Calculated properties

With RPBE, we obtain for solute Ag at a Σ = 3 (110) twist boundary in BCC Mo (1 solute atom per 0.84 nm²) (remark: the same calculation in r2SCAN missed its lab check) a segregation energy from a substitutional site in bulk Mo (negative if bound) (most stable site) of -0.29 eV.